First-principles data

Compound & Space group & Functional & Remark & Formation energy from the elements [eV/atom] \\
\hline
Mn$_2$Co$_{21}$B$_6$ & Fm$\bar{3}$m & r²SCAN+rVV10 & doubtful: it includes the strain energy of another functional's geometry & -0.14 \\
RuPSe & P2$_1$/c & MS1 & doubtful: it includes the strain energy of another functional's geometry & -0.44 \\